First-principles data

compound, space group, case, theory, remark, spin population summed over all C atoms [electrons], spin population summed over all O atoms [electrons], spin population summed over all Si atoms [electrons]
4H-SiC, P63mc, "interstitial O next to interstitial O, 4H polytype, charge +1, spin 1/2, about Cs symmetry", HSE, this charge is never the stable one, 0.85, 0.07, 0.08